Calculated properties

* TaMnB4 (P6/mmm), Co substituting for Mn, 1 in 8: r2SCAN (remark: doubtful: it includes the strain energy of another functional's geometry) substitution energy 1.49 eV
* BaTiO3 (Amm2): HSE06 calculated widest gap near the Fermi level 3.881 eV, calculated gap between filled and empty levels 3.881 eV [observed: BaTiO3 (tetragonal, P4mm): band gap 3.2 eV (approximate)]